Calculated properties

- (110)-oriented Mg2NbPd3 surface (P4/mmm), 6.2 Å thick layer: r²SCAN surface energy σ 1.55 J/m2
- (11-20)-oriented PtAuAg2 surface (R-3m), 5.6 Å thick layer: r²SCAN computed Eg 0.00 eV
- CaTaNi4Pd2 (P-4m2): r²SCAN cell volume per atom 14.0 A^3/atom
- Na2LaSbTe2S2 (P2/m): HSE06 computed Eg 1.65 eV